## YInN2 (space group P4/nmm), -0.75% biaxial strain in the (001) plane
GGA-PBEsol results
calculated bandgap: 0.62 eV

## RuNiGe (space group P63/mmc)
GGA-PBEsol results
calculated bandgap: 0.00 eV

## Sc3Ga2N5 (space group C2/m), fixed Sc3Al2N5 cell
LDA results
calculated bandgap: 0.70 eV

## MgCuBi (space group P4/nmm)
GGA-PBEsol results
calculated bandgap: 0.00 eV

## In2GaAsSb2 (space group Imm2), +3.6% biaxial strain in (010), no Poisson relaxation
GGA-PBEsol results
calculated bandgap: 0.00 eV

## Pt2Al3 (space group P-3m1), (0001) plane strained biaxially by -2.4%
r²SCAN results
calculated bandgap: 0.00 eV

## HgRuP2 (space group R3m)
GGA-PBEsol results
calculated bandgap: 0.00 eV

## Pb2SiSe4 (space group P21/c), uniaxially strained by +1% along [001]
WC results
calculated bandgap: 1.70 eV